Simulation summary

At the r²SCAN+rVV10 level, NbSeI3 (C2/c) shows a bulk over shear modulus of 2.17, a longitudinal sound speed of 2.31 km/s, a transverse sound speed of 1.23 km/s, a mean sound speed of 1.38 km/s, a Debye temperature of 127 K and a minimum lattice thermal conductivity of 0.25 W/(m K).
At the DFT (r2SCAN) level, Pu2Ti2O5S2 (I4/mmm) shows a formation energy of -3.06 eV/atom.
At the DFT (r2SCAN) level, MnTaSi (Amm2) shows a formation energy of -0.56 eV/atom.
According to r²SCAN+rVV10, C40H18F10O8 (P-1) has a formation energy of -0.31 eV/atom.
According to r²SCAN+rVV10, Ti4NiTe8 (C2/m) has a sizes of spin moments (with spin-orbit coupling, Ni) of 0.34 μB.
At the DFT (r2SCAN) level, PdY5S4 (C2/m) shows a volume of 21.8 Å³/atom.
At the r²SCAN+rVV10 level, the 119Sn Mössbauer parameters of SnScCuTe3 (Cmcm) shows an isomer shift against CaSnO3 or SnO2 (Sn) of 3.70 mm/s, a quadrupole splitting (Sn) of 0.39 mm/s, a field gradient Vzz (Sn) of -4.38 ×10²¹ V/m² and a field gradient's asymmetry (Sn) of 0.71.
At the DFT (r2SCAN) level, BiIn6Mg5 (Immm) shows an elastic constant (C11) of 61.7 GPa, an elastic constant (C12) of 36.9 GPa, an elastic constant (C13) of 37.4 GPa, an elastic constant (C22) of 68.5 GPa, an elastic constant (C23) of 34.8 GPa and an elastic constant (C33) of 64.8 GPa.